Q: What does hybrid DFT (HSE06) give for a 2D slab of HfZr₂Se₆ (hafnium zirconium selenide)?
A: The ionisation energy is 5.99 eV.